First-principles data

TASK run on V_Si near the interface of SiO2 on strain-relaxed Si0.5Ge0.5(001), 4.9 Å from interface 2 on the Si0.5Ge0.5 side, at a site with 2 Ge and 2 Si nearest neighbours (remark: one site in one model; one charge is only metastable; not converged with the cell's size; the same calculation in HSE06 missed its lab check) finished: transition level above valence band of Si0.5Ge0.5 (+1/0) = -0.46 eV
TASK run on N on Si's site near the interface of pseudomorphic Si0.5Ge0.5 on Si(001), 3.1 Å from interface 1 on the Si side (remark: one site in one model; one charge is only metastable; the same calculation in HSE06 missed its lab check) finished: transition level above valence band of Si0.5Ge0.5 (+1/0) = -0.34 eV